crystal  case  functional  remark  result
Ge(100)-(2×1), with one H on each dimer atom  reaction Ge-H* + Si2Cl6 → Ge-Si(SiCl3)Cl2* + HCl (ligand exchange on a hydrogen-ended surface; SiCl3 = trichlorosilyl), 1.28 nm² cell  r²SCAN+rVV10  not checked against measurements  adsorption energy before reaction (negative if bound) -0.50 eV; reaction energy (from the separated reactants to the separated products) 0.19 eV; reaction energy (from the separated reactants to the separated products, at the best site found) 0.13 eV; reaction energy (from the separated reactants to the adsorbed products, before desorption) 0.10 eV; desorption energy of the gaseous product 0.09 eV
SiO₂(101) (α-cristobalite, 4.9 single silanols/nm²)  reaction O-H* + Ta(OMe)5 → O-Ta(OMe)4* + MeOH (first ligand exchange), 1.63 nm² supercell  HSE06-D3(BJ)//r²SCAN+rVV10  not checked against measurements  adsorption energy before reaction (negative if bound) -1.41 eV; reaction energy (from the separated reactants to the separated products) -1.02 eV; reaction energy (from the separated reactants to the separated products, at the best site found) -1.27 eV; reaction energy (from the separated reactants to the adsorbed products, before desorption) -1.93 eV; desorption energy of the gaseous product 0.91 eV
bare Si₀.₅Ge₀.₅(001)-2×1 surface, epitaxially strained to silicon (−2.0%)  reaction AsH3(g) → AsH2* + H* (dissociative adsorption; AsH2 goes to the Si atom and H to the Ge atom) at the two atoms of one dimer (bare Si and bare Ge), 2.36 nm² surface cell  HSE06-D3(BJ)//r²SCAN+rVV10  not checked against measurements; one random arrangement of the alloy  adsorption energy before reaction (negative if bound) -1.14 eV; reaction energy (from the separated reactants to the product) -2.07 eV
α-AlF₃(01-12) at its sixfold-coordinated site  ligand transfer F* + B(CH3)3 → CH3* + BF(CH3)2, which hands CH3 to a top Al atom (originally bonded to 6 F), 1.92 nm² surface cell  r²SCAN+rVV10  not checked against measurements  adsorption energy before reaction (negative if bound) -0.74 eV; reaction energy (from the separated reactants to the separated products) 0.52 eV; reaction energy (from the separated reactants to the adsorbed products, before desorption) -0.84 eV; desorption energy of the gaseous product 1.36 eV
Si(110) with a single hydrogen atom chemisorbed on each first-layer silicon atom  etch step (*Si)(*SiH)SiF2 + H2O2(g) → (*SiH)SiF2(OH) + *Si(OH) (H2O2 breaking the Si-Si back bond; once the site has reacted with 1 HF), 1.25 nm² surface cell  RPBE//r²SCAN+rVV10  not checked against measurements  adsorption energy before reaction (negative if bound) 0.02 eV; reaction energy (from the separated reactants to the product) -5.18 eV
clean amorphous HfO₂ surface  etch step *HfBr3 + HBr(g) → *HfBr3-Br + H (on 1 O), where Br is shared with Hf and Hf (HBr splitting its H-Br bond; once the site has reacted with 3 HBr), 1.19 nm² surface cell  ωB97M-V//r²SCAN+rVV10  not checked against measurements; one patch of a glass that a learned potential made  adsorption energy before reaction (negative if bound) -0.29 eV
AlN(10-10) surface with one NH₂ bonded to each topmost Al atom and one H to each topmost N atom  reaction N-AlMeCl* + NH2 → N-AlMe(NH2)* + Cl (ligand's substitution by a radical; following N-H* + AlMe2Cl → N-AlMeCl* + CH4; the grafted Al is bonded to one N and one NH2 of the surface), 0.93 nm² supercell  HSE06-D3(BJ)//r²SCAN+rVV10  not checked against measurements; no other adsorption site was searched  adsorption energy before reaction (negative if bound) -0.21 eV
(0001) surface of β-Si₃N₄ covered with NH₂ (6.0 nm⁻²) and NH (6.0 nm⁻²)  reaction N-SiH2Cl* + N → N-SiHCl* + NH (hydrogen abstraction by a radical; following N-H* + SiH2Cl2 → N-SiH2Cl* + HCl; the grafted Si is bonded to one NH of the surface), 1.50 nm² supercell  RPBE//r²SCAN+rVV10  not checked against measurements; no other adsorption site was searched  adsorption energy before reaction (negative if bound) 0.03 eV
hydroxylated cubic bixbyite In₂O₃(111) with 3.4 bridging OH groups per nm²  reaction OH* + EtOH → OEt* + H2O (surface group's replacement), 1.78 nm² surface cell  HSE06-D3(BJ)//r²SCAN+rVV10  not checked against measurements  adsorption energy before reaction (negative if bound) -1.26 eV; reaction energy (from the separated reactants to the separated products) -0.19 eV; reaction energy (from the separated reactants to the adsorbed products, before desorption) -0.96 eV; desorption energy of the gaseous product 0.77 eV
adsorbate-free Ag(111)  reaction ZnEt2 → ZnEt* + Et* (dissociative adsorption), 1.15 nm² surface cell  r²SCAN+rVV10  not checked against measurements  adsorption energy before reaction (negative if bound) -0.99 eV; reaction energy (from the separated reactants to the product) -0.68 eV
otherwise clean InN(10-10)  reaction H2(g) + Cl* → H* + HCl(g) (exchange with a surface group; the molecule's H atom bonds to the surface group's Cl atom, and the rest of the molecule stays on the surface) at a surface In atom, a neighbouring N bears H, 1.61 nm² cell  HSE06-D3(BJ)//r²SCAN+rVV10  not checked against measurements  adsorption energy before reaction (negative if bound) -0.12 eV; reaction energy (from the separated reactants to the separated products) 1.29 eV; reaction energy (from the separated reactants to the adsorbed products, before desorption) 0.95 eV; desorption energy of the gaseous product 0.33 eV
GaN(0001), with OH on three in four of the top Ga atoms and H₂O on the rest  reaction O-H* + WF6 → O-WF5* + HF (first ligand exchange), 1.05 nm² surface cell  ωB97M-V//r²SCAN+rVV10  not checked against measurements; other bonds change too; the polar slab has an unscreened field  adsorption energy before reaction (negative if bound) -1.56 eV; reaction energy (from the separated reactants to the separated products) -0.77 eV; reaction energy (from the separated reactants to the adsorbed products, before desorption) -1.11 eV; desorption energy of the gaseous product 0.34 eV